Simulation summary

Ca3N2(10-11) (P-3m1, No. 164), film thickness 8.9 Å by DFT-LDA (remark: doubtful: it includes the strain energy of another functional's geometry) -> surface energy 0.8 J/m²
InCrO2 (R-3m), (11-20) surface, 9.0 Å film by r2SCAN meta-GGA -> surface energy 1.7 J/m²
ordered Mg0.4Cd0.6Te(100) (Imm2, No. 44), film thickness 6.9 Å by MACE-MPA-0 (machine-learned potential) -> surface energy 0.2 J/m²
Hf3Mg5(110) (P4/mmm, No. 123), film thickness 6.6 Å by WC (remark: doubtful: it includes the strain energy of another functional's geometry) -> surface energy 1.4 J/m²
TaRuRhGe (I-4m2), (100) surface, 4.0 Å film by r2SCAN+D3(BJ) -> surface energy 2.7 J/m²
Sn2InPd2Au(10-10) (P-3m1, No. 164), film thickness 4.0 Å by DFT (PBEsol) -> surface energy 0.7 J/m²
NiPdTe(010) (Pnma, No. 62), film thickness 7.5 Å by r2SCAN+rVV10 -> surface energy 1.1 J/m²
InCu3(100) (I4/mmm, No. 139), film thickness 7.6 Å by DFT-LDA (remark: doubtful: it includes the strain energy of another functional's geometry) -> surface energy 1.5 J/m²
K2PbSeTe (P21/m), (010) surface, 13.5 Å film by DFT (PBEsol) -> surface energy 0.2 J/m²
YGa3Al2 (P-3m1), (11-20) surface, 9.0 Å film by MACE-MPA-0 (machine-learned potential) -> surface energy 0.8 J/m²
SrCuTaS4 (P21/m), (100) surface, 11.1 Å film by r2SCAN+D3(BJ)-ATM+SOC (remark: doubtful: it includes the strain energy of another functional's geometry) -> surface energy 1.3 J/m²
ZrCu2Rb2S4(010) (C2/m, No. 12), film thickness 7.6 Å by DFT (PBEsol) -> surface energy 0.5 J/m²
NiCa2C2(010) (P-3m1, No. 164), film thickness 6.6 Å by DFT (PBEsol) -> surface energy 0.8 J/m²
AgMgBa(100) (I4/mmm, No. 139), film thickness 11.8 Å by PBEsol+D3(BJ) (remark: doubtful: it includes the strain energy of another functional's geometry) -> surface energy 0.8 J/m²
Sn2CuPdLa(100) (P2_1/m, No. 11), film thickness 9.1 Å by r2SCAN+SOC (remark: doubtful: it includes the strain energy of another functional's geometry) -> surface energy 1.0 J/m²
Ru3Ta5(110) (P4/mmm, No. 123), film thickness 4.5 Å by MACE-MPA-0 (machine-learned potential) -> surface energy 2.2 J/m²